Simulation summary

1. surface reaction CHNH_ads → CNH_ads + H_ads on single-crystal Mo(111): harmonic transition-state theory on rev-vdW-DF2 (remark: this method missed its lab check on barriers) log10 k_fwd (s⁻¹) at 200 °C 10.6, log10 k_fwd (s⁻¹) at 300 °C 11.0, log10 k_fwd (s⁻¹) at 400 °C 11.4, common logarithm of the rate constant of the back reaction in s⁻¹ per site, at 300 °C and unit coverages 6.5
2. surface reaction CCN_ads → C2_ads + N_ads on single-crystal Ir(211): harmonic transition-state theory on optB88-vdW//rev-vdW-DF2 (remark: the same calculation in rev-vdW-DF2 missed its lab check on barriers) log10 k_fwd (s⁻¹) at 200 °C -3.7, log10 k_fwd (s⁻¹) at 300 °C -0.8, log10 k_fwd (s⁻¹) at 400 °C 1.2, common logarithm of the rate constant of the back reaction in s⁻¹ per site, at 300 °C and unit coverages -6.8
3. splitting of chemisorbed H2O into adsorbed OH and a hydrogen adatom on Si-terminated NbSi2(10-12): harmonic transition-state theory on rev-vdW-DF2 (remark: this method missed its lab check on barriers; a lower path, on which other bonds change too, may exist) log10 k_fwd (s⁻¹) at 200 °C 7.1, log10 k_fwd (s⁻¹) at 300 °C 7.9, log10 k_fwd (s⁻¹) at 400 °C 8.5, common logarithm of the rate constant of the back reaction in s⁻¹ per site, at 300 °C and unit coverages -2.3, log10 of the probability of reaction per surface impingement from the gas at 300 °C -3.4
4. B–F bond scission of BF* to B* + F* over W(110): harmonic transition-state theory on RPBE//rev-vdW-DF2 log10 k_fwd (s⁻¹) at 200 °C -3.0, log10 k_fwd (s⁻¹) at 300 °C -0.4, log10 k_fwd (s⁻¹) at 400 °C 1.5, common logarithm of the rate constant of the back reaction in s⁻¹ per site, at 300 °C and unit coverages 5.0